{"compound": "perovskite SrHfO3 with 2 Bi for Sr and 1 Sr vacancy in 8 formula units", "system": "lowest arrangement found, stress-free, space group Pm, pseudocubic axes a ≤ b ≤ c", "method": "GGA-PBEsol", "remark": "not checked against measurements; includes local shifts around the defects", "polar displacement parallel to a averaged over hafnium sites [Å]": 0.000, "mean polar off-centring of hafnium along the b axis [Å]": 0.020, "mean Hf polar displacement along the c axis [Å]": 0.040}